DFT results

According to RPBE on rescaled rev-vdW-DF2 geometries, stepped Ru(10-15) with one Ru atom at a depth of 2.3 Å replaced by Br (remark: the same calculation in rev-vdW-DF2 missed its lab check on pure metals; metastable, as the impurity lies over 1 eV lower away from the site) has an E_sub (Br from HBr(g) − ½H2(g), Ru to Ru(s)) of 4.45 eV and a segregation energy ΔE_seg referenced to a like site 3.9 Å beneath the surface (negative values favour this site) of -0.22 eV.
According to r2SCAN+rVV10, Cd-substituted polar orthorhombic ZrO2 with Cd on 3.12% of cation sites and 1.56% of the O sites vacant to compensate it (zero stress, single Zr31CdO63 SQS, single domain, axis 1 ∥ long axis, axis 3 ∥ P (fluorite reference)) (remark: not checked against measurements) has an e33 of -1.46 C m⁻², an e31 of -1.40 C m⁻², an e32 of -1.84 C m⁻², an e15 of -0.19 C m⁻² and an e24 of 0.68 C m⁻².
According to LC-ωPBE-D3(BJ)/SMD//B3LYP-D4, Si–H bond scission by HF2⁻(aq) in the SiGe model cluster SiH(GeH3)2–H (explicit solvation by 3 further H2O, 1 mol dm⁻³ etchant, by an associative mechanism) (remark: this method missed its lab check) has a Δ‡G at 25 °C (greatest increase from the reactants or any preceding local minimum) of 85.7 kJ mol⁻¹ and a log₁₀(k_TST/s⁻¹) per bond (25 °C, [etchant] = 1 M) of -2.2.
At the r2SCAN+rVV10 level, a free-standing (111) film of 5 cation layers cut from polar orthorhombic (Pca21) Hf0.5Zr0.5O2 (polar axis c, Hf and Zr in alternate planes, with 4 × (O added as a peroxide) on each face per 45 Å² cell) (remark: not checked against measurements) shows an expansion (+) or contraction (−) of the 1–2 cation layer spacing relative to bulk (numbering starts at the face the polarization points toward) of 3.6 %, an expansion (+) or contraction (−) of the 2–3 cation layer spacing relative to bulk (numbering starts at the face the polarization points toward) of 0.4 %, an expansion (+) or contraction (−) of the 3–4 cation layer spacing relative to bulk (numbering starts at the face the polarization points toward) of 0.6 % and an expansion (+) or contraction (−) of the 4–5 cation layer spacing relative to bulk (numbering starts at the face the polarization points toward) of 4.0 %.
At the PBE0-D3(BJ)/SMD//B3LYP-D4 level, the reaction of OH⁻ with the cyclic Si(OH)2O(SiH2O) cluster in water (strained SiO2 model, breaking the Si–O bond of Si(OH)2-O) (explicit solvation by 3 further H2O, 1 mol dm⁻³ etchant, by an associative mechanism) (remark: this method missed its lab check) shows a ΔG of the reactant complex vs. separated reactants (25 °C) of -32.2 kJ mol⁻¹, a Gibbs free energy of the first intermediate (adduct) relative to the separated reactants at 25 °C of 8.4 kJ mol⁻¹, a G(TS2) − G(separated reactants) for H transfer at 25 °C of 11.6 kJ mol⁻¹, a Gibbs free energy change from the separated reactants to the second intermediate, an adduct, at 25 °C of 10.2 kJ mol⁻¹, a Gibbs energy of the third reaction intermediate (adduct) minus the summed Gibbs energies of the individual reactants at 25 °C of -49.1 kJ mol⁻¹ and a free energy of the Si–O bond-breaking transition state TS4 relative to the isolated reactants at 25 °C of -45.7 kJ mol⁻¹.
According to r2SCAN on r2SCAN+rVV10 geometries, a C atom (in C6H18HfN3; bonded to 3 H and N; one of 6 alike) of the adsorbed product of the step O-H* + Hf(NMe2)4 → O-Hf(NMe2)3* + HNMe2 on (0001) face of SiC (4H polytype) bearing one OH per uppermost Si atom (adsorbed at a surface density of 1.02 × 10¹⁴ per cm²) (remark: an idealized termination; the product may have lower forms) has an initial-state Bader charge of C (no core hole) of 0.36 e, a final-state partial charge on C from Bader analysis, including the charge of the core hole of -0.78 e, a gain in QTAIM electron population of the adsorbate due to the core hole (exaggerates the charge transfer) of 0.12 and a peak-to-peak variation of the initial-state carbon 1s shift among like atoms of 0.42 eV.
According to r2SCAN, a Ga atom (bonded to 5 O; to 4 O without the defect; 3.53 Å from the defect) at interstitial H (charge -1; as H on metal; nearest metals In at 1.8 Å, Zn at 2.2 Å, Zn at 2.9 Å, Zn at 2.9 Å and Ga at 3.1 Å) in amorphous indium gallium zinc oxide with an atomic ratio of In:Ga:Zn = 1:3:2 (remark: such values missed their lab check; a learned potential made the glass; usually not the lowest form at this charge; includes a lasting rearrangement of the glass; the sign means little, as η is near 1) has a ⁷¹Ga NMR quadrupolar coupling parameter C_Q of -20.1 MHz and a ηQ of 0.95.
According to r2SCAN, W segregant at the Σ11 (113)[1-10] STGB in fcc Ir (substitutional at an Ir site 2.3 Å from the GB plane, one solute per 0.86 nm²) (remark: this method missed its lab check) has an energy of the segregated solute minus that of the solute on a substitutional site in bulk Ir of -0.05 eV.
According to r2SCAN+rVV10 on rev-vdW-DF2 geometries, an ordered monolayer of the amine C4H11N (R-NH2 → RNH2*, R = butyl) on pristine (0001) facet of Co (packing density 5.44 molecules/nm², 2 per supercell) (remark: this kind of calculation missed its lab check; such changes were mostly too negative) has a WF shift vs. uncoated substrate of -3.28 eV.
At the detailed balance with unit sticking on r2SCAN+rVV10//rev-vdW-DF2 level, F atom adsorbed on the Si-terminated CoSi2(111) surface (remark: the same calculation in rev-vdW-DF2 missed its lab check on binding energies) shows a log10 of the rate constant for desorption in s⁻¹ at 200 °C of -37.0, a log10 of the rate constant for desorption in s⁻¹ at 300 °C of -28.0 and a log10 of the rate constant for desorption in s⁻¹ at 400 °C of -21.7.
According to r2SCAN, O solute at the Ir(111)∥bcc-Ta(110) CSL interface (area per solute 0.77 nm², surface cell ratio 6:5, relative rotation 19.5°, residual Ta strain 0.8% / -1.3%) (remark: this method missed its lab check; an idealized interface, with no sites tried inside the Ta; the conductor would break within itself first) has a Rice-Wang change in work of separation per solute atom, solute on the Ir fracture surface (negative if embrittling) of 1.80 eV and a change in work of separation per unit area (solute on the Ir fracture surface) of 0.38 J/m².
At the r2SCAN level, the recoil ejection of SiH2 from the surface of Si(111), with one H on each top Si atom, then modified (added H: 3.5 per nm²) (1.15 nm² cell, 0 K, initial velocity along the outward normal given to the whole SiH2 unit, which is anchored by 2 Si-Si bonds and whose Si sits 0.94 Å below the top atom) (remark: Bader's method divides the host's own bonds unreliably) shows a pre-recoil Bader charge QB of the Si that receives the kick of 1.36 e and an avg. Bader charge (bonded Si neighbors, pre-kick) of 0.54 e.
According to RPBE//r2SCAN+rVV10, a full inhibitor layer of pyridine (bound by pyridine → C5H4N* + ½ H2) on clean (111) surface of copper (supercell area 1.48 nm², surface density 4.7 molecules per nm²) (remark: r2SCAN+rVV10 missed its lab check on layers' densities and losses; the full layer is unfavourable at 200 °C and 100 Pa) has an average energy change of the reaction per molecule of 1.25 eV and an energy change on re-adsorption of the most loosely bound inhibitor molecule of 1.74 eV.
According to transition-state theory on rev-vdW-DF2//r2SCAN+rVV10 (no better than guessing on published processes), the initial uptake of isopropoxodimethylaluminium with no inhibitor on bare Cu(111) as against amorphous HfO2 with 6.7 × 10¹⁴ OH/cm² (gas-phase precursor at a pressure of 10 Pa) (remark: this method missed its lab check on sticking probabilities; first steps on ideal surfaces, not a film's selectivity; one patch of a glass that a learned potential made; the limits are for a further step that takes 1 s or no time; this approach missed its lab check on selectivity; uptake on Cu(111) may be too high; uptake on HfO2 may be too high) has a lower bound on the uptake rate on Cu(111) relative to that on HfO2 at 250 °C, as log10 of -1.3, a lower bound on the uptake rate on Cu(111) relative to that on HfO2 at 350 °C, as log10 of -1.9, an upper bound on log10 of the uptake-rate ratio, Cu(111) to HfO2, at 250 °C of -0.1 and an upper bound on log10 of the uptake-rate ratio, Cu(111) to HfO2, at 350 °C of -0.4.
According to r2SCAN, an O atom (bonded to 2 Ga and 1 Zn; 3.94 Å from the defect) at interstitial H (charge -1; as a hydroxyl; nearest metals Zn at 2.6 Å, In at 2.8 Å, In at 2.8 Å, Zn at 2.9 Å and Zn at 3.1 Å) in amorphous InGaZnO4 of low density (4.75 g/cm³) (remark: not checked against measurements; a learned potential made the glass; it may ionize in a larger cell; metals trap two of the electrons, and in HSE06 such forms are almost never as stable as charge +1; without the cell's charged background, about 0.2 eV higher per unit of positive charge; with the core hole its sign may differ) has an O 1s binding energy shift in the initial-state approximation, relative to the O mean in the pristine film of 0.48 eV and an O 1s binding energy shift without final-state effects, relative to the same atom in the absence of the defect of -0.13 eV.
According to PBEsol, rock salt GaN with Ca on 16.7% of the cation sites and Ta on 8.33% of the cation sites (stress-free, one quasi-random Ga36Ca8Ta4N48 cell) (remark: the same calculation in r2SCAN+rVV10 missed its lab check) has a ΔE vs. wurtzite (B4) of 428.6 meV per formula unit.